Sr₂ScBiO₆ [I4/m, #87] / r2SCAN+D3(BJ) (remark: doubtful) / hole mass (harmonic mean over directions) 2.279 m_e
Ti₂N₂O [I4/mmm, #139] / PBEsol+U (remark: doubtful) / hole mass (harmonic mean over directions) 0.564 m_e
Al₂ZrO₅ [Cmcm, #63] / r2SCAN / hole mass (harmonic mean over directions) 1.183 m_e
CaGeBr₄ [C2/m, #12] / r2SCAN+rVV10 / hole mass (harmonic mean over directions) 1.018 m_e
MgHg2ZnTe4 [Pmm2] / r2SCAN / hole mass (harmonic mean over directions) 0.160 m_e / highest zone-centre vibration of the computed cell 249.6 cm⁻¹
AgIn2BiI6 [R3] / AM05 / hole mass (harmonic mean over directions) 1.615 m_e / shear modulus (Hill average) 2.98 GPa / Young's modulus (Hill average) 8.57 GPa / elastic constant C11 29.72 GPa / elastic constant C12 25.21 GPa
TiMnRhSi [F-43m] / SCAN / hole mass (harmonic mean over directions) 0.427 m_e
AgIn₂GaF₆ [P3̄m1, #164] / TASK (remark: doubtful) / hole mass (harmonic mean over directions) 1.717 m_e